Simulation summary

When InGa₂Al₃P₆ (R3) is calculated with PET-MAD-S 1.6+D3(BJ) (machine-learned potential), the bulk modulus is 80 GPa.
We ran DFT (PBEsol) on Ba2OTe (P4/nmm) and found that its bulk modulus is 39 GPa.
We ran MACE-MPA-0 (machine-learned potential) on LaRuC2 (Cmcm) and found that its bulk modulus is 175 GPa.
We ran MACE-MPA-0 (machine-learned potential) on La₂CoNiC (P4/mmm) and found that its bulk modulus is 91 GPa.
We ran EAM (force field) on Pt₄PdNi₇ (P1̄) and found that its bulk modulus is 202 GPa.
When MgSc₄Co₅ (P4/mmm) is calculated with MACE-MPA-0 (machine-learned potential), the bulk modulus is 111 GPa.
When Pb₂FeH₆ (Fm3̄m) is calculated with DFT (LDA), the bulk modulus is 62 GPa.
When Bi₂CuAgO₄ (P6̄m2) is calculated with DFT (PBEsol), the bulk modulus is 103 GPa.
Measurements on PbMoO4 (scheelite, I41/a) find a bulk modulus of 64 GPa (298 K, isothermal, K' fixed at 4, high-pressure X-ray diffraction). We ran PET-MAD-S 1.6 (machine-learned potential) on PbMoO4 (I41/amd) and found that its bulk modulus is 68 GPa.
We ran EAM (force field) on NiCu₄ (I4/mmm) and found that its bulk modulus is 133 GPa.
We ran DFT (r2SCAN) on Heusler TiRu2Al (Fm-3m) and found that its bulk modulus is 226 GPa.
When MnFe₃B₄ (C2/m) is calculated with MACE-MPA-0 (machine-learned potential), the bulk modulus is 218 GPa.